The (110) surface of tetragonal Fe5GaAl2 (No. 139) was studied in r²SCAN, where its surface energy equals 1.72 J m⁻².

Within r²SCAN, the (10-1) surface of triclinic La8Sc8SbAsSe12S8Br2 (No. 1) is found to have a surface energy of 0.61 J m⁻².